First-principles data

DFT-r2SCAN predicts that 2H-YCuO2 has a mean Bader basin volume V_Bader of Y of 12.7 Å3, a mean Bader basin volume V_Bader of Cu of 19.3 Å3 and a mean Bader basin volume V_Bader of O of 14.6 Å3. r2SCAN+rVV10 gives RbNaTeBr6 (space group P312, trigonal) a mean Bader basin volume V_Bader of Rb of 29.6 Å3, a mean Bader basin volume V_Bader of Na of 9.4 Å3, a mean Bader basin volume V_Bader of Te of 19.7 Å3 and a mean Bader basin volume V_Bader of Br of 43.1 Å3. r2SCAN+rVV10 gives TlAgThCl6 (space group P-31c, trigonal) a mean Bader basin volume V_Bader of Tl of 32.5 Å3, a mean Bader basin volume V_Bader of Ag of 19.4 Å3, a mean Bader basin volume V_Bader of Th of 20.2 Å3 and a mean Bader basin volume V_Bader of Cl of 34.2 Å3. DFT-r2SCAN predicts that ordered ZnIn0.5Ga0.5 (space group Cmcm, orthorhombic) has a mean Bader basin volume V_Bader of Zn of 16.7 Å3, a mean Bader basin volume V_Bader of In of 22.1 Å3 and a mean Bader basin volume V_Bader of Ga of 18.6 Å3. r2SCAN+rVV10 gives AuInS2 (space group Ibam, orthorhombic) a mean Bader basin volume V_Bader of Au of 25.9 Å3, a mean Bader basin volume V_Bader of In of 17.8 Å3 and a mean Bader basin volume V_Bader of S of 25.8 Å3. DFT-r2SCAN gives CeMnH5 (space group Cmcm, orthorhombic) a mean Bader basin volume V_Bader of Ce of 18.1 Å3, a mean Bader basin volume V_Bader of Mn of 10.6 Å3 and a mean Bader basin volume V_Bader of H of 6.2 Å3. r2SCAN+rVV10 gives Ba3SeS2 (space group C2/c, monoclinic) a mean Bader basin volume V_Bader of Ba of 28.0 Å3, a mean Bader basin volume V_Bader of Se of 42.1 Å3 and a mean Bader basin volume V_Bader of S of 38.2 Å3. r2SCAN+U predicts that FeSe4O10 (space group Pnc2) has a mean Bader basin volume V_Bader of Fe of 7.6 Å3, a mean Bader basin volume V_Bader of Se of 13.6 Å3 and a mean Bader basin volume V_Bader of O of 14.9 Å3. DFT-r2SCAN gives La3Sc (space group I4/mmm, tetragonal) a mean Bader basin volume V_Bader of La of 35.5 Å3 and a mean Bader basin volume V_Bader of Sc of 27.5 Å3. DFT-r2SCAN gives LaRuAsN (space group P4/nmm, tetragonal) a mean Bader basin volume V_Bader of La of 20.8 Å3, a mean Bader basin volume V_Bader of Ru of 17.3 Å3, a mean Bader basin volume V_Bader of As of 14.7 Å3 and a mean Bader basin volume V_Bader of N of 16.4 Å3. DFT-r2SCAN predicts that TaIrCuAl (space group F-43m, cubic) has a mean Bader basin volume V_Bader of Ta of 13.1 Å3, a mean Bader basin volume V_Bader of Ir of 25.8 Å3, a mean Bader basin volume V_Bader of Cu of 13.1 Å3 and a mean Bader basin volume V_Bader of Al of 6.3 Å3. DFT-r2SCAN predicts that TaCoP2 (space group Pnma) has a mean Bader basin volume V_Bader of Ta of 12.5 Å3, a mean Bader basin volume V_Bader of Co of 10.2 Å3 and a mean Bader basin volume V_Bader of P of 15.4 Å3. DFT-r2SCAN gives Y2IrPtSi4 (space group Amm2, orthorhombic) a mean Bader basin volume V_Bader of Y of 15.2 Å3, a mean Bader basin volume V_Bader of Ir of 26.0 Å3, a mean Bader basin volume V_Bader of Pt of 25.6 Å3 and a mean Bader basin volume V_Bader of Si of 15.5 Å3. DFT-r2SCAN gives NaV5Se8 (space group Cm, monoclinic) a mean Bader basin volume V_Bader of Na of 11.5 Å3, a mean Bader basin volume V_Bader of V of 10.6 Å3 and a mean Bader basin volume V_Bader of Se of 28.7 Å3. DFT-r2SCAN gives CsRbCeF6 (space group P-31c) a mean Bader basin volume V_Bader of Cs of 38.1 Å3, a mean Bader basin volume V_Bader of Rb of 27.0 Å3, a mean Bader basin volume V_Bader of Ce of 16.0 Å3 and a mean Bader basin volume V_Bader of F of 19.2 Å3. r2SCAN+rVV10 predicts that Rb2NaNbTe4 (space group I-42m, tetragonal) has a mean Bader basin volume V_Bader of Rb of 28.9 Å3, a mean Bader basin volume V_Bader of Na of 11.3 Å3, a mean Bader basin volume V_Bader of Nb of 18.2 Å3 and a mean Bader basin volume V_Bader of Te of 53.3 Å3. r2SCAN+rVV10 predicts that Ba2RuAuN (space group P4/mmm) has a mean Bader basin volume V_Bader of Ba of 25.4 Å3, a mean Bader basin volume V_Bader of Ru of 25.4 Å3, a mean Bader basin volume V_Bader of Au of 33.7 Å3 and a mean Bader basin volume V_Bader of N of 12.9 Å3. DFT-r2SCAN gives Sc2Ta4Sn3C3 (space group C2/c, monoclinic) a mean Bader basin volume V_Bader of Sc of 10.2 Å3, a mean Bader basin volume V_Bader of Ta of 14.6 Å3, a mean Bader basin volume V_Bader of Sn of 25.4 Å3 and a mean Bader basin volume V_Bader of C of 12.9 Å3. DFT-r2SCAN predicts that Y2Mg2Zn15 (space group R-3m, rhombohedral) has a mean Bader basin volume V_Bader of Y of 16.9 Å3, a mean Bader basin volume V_Bader of Mg of 6.2 Å3 and a mean Bader basin volume V_Bader of Zn of 17.2 Å3. r2SCAN+rVV10 gives AgBiNiTe3 (space group Pnma, orthorhombic) a mean Bader basin volume V_Bader of Ag of 20.7 Å3, a mean Bader basin volume V_Bader of Bi of 27.5 Å3, a mean Bader basin volume V_Bader of Ni of 13.9 Å3 and a mean Bader basin volume V_Bader of Te of 31.0 Å3. r2SCAN+rVV10 predicts that Sr2InBi2 (space group Cmc2_1, orthorhombic) has a mean Bader basin volume V_Bader of Sr of 22.4 Å3, a mean Bader basin volume V_Bader of In of 30.3 Å3 and a mean Bader basin volume V_Bader of Bi of 51.0 Å3. DFT-r2SCAN predicts that TaNb3V8 (space group P3m1) has a mean Bader basin volume V_Bader of Ta of 18.5 Å3, a mean Bader basin volume V_Bader of Nb of 17.0 Å3 and a mean Bader basin volume V_Bader of V of 13.9 Å3. DFT-r2SCAN gives CaAu6Zn2 (space group P6/mmm, hexagonal) a mean Bader basin volume V_Bader of Ca of 13.5 Å3, a mean Bader basin volume V_Bader of Au of 24.3 Å3 and a mean Bader basin volume V_Bader of Zn of 15.0 Å3. DFT-r2SCAN predicts that NbPd12Au3 (space group P4/mmm, tetragonal) has a mean Bader basin volume V_Bader of Nb of 12.4 Å3, a mean Bader basin volume V_Bader of Pd of 15.3 Å3 and a mean Bader basin volume V_Bader of Au of 17.4 Å3.